- CsGaSe₂ (Immm), under 8 GPa pressure: rMS-RPBEl mean atomic volume 27.3 A^3/atom